With r2SCAN, we obtain for a Si dangling bond (backed by three C) with Sb in place of the Si near the interface of SiO2 on the polar faces of 4H-SiC (0.8 Å into the 4H-SiC from interface 1, the Si face, (0001), of 4H-SiC against SiO2) (remark: one site in one model; the same calculation in HSE06 missed its lab check) a (+1/0) charge transition level above the VBM of 4H-SiC of 0.02 eV.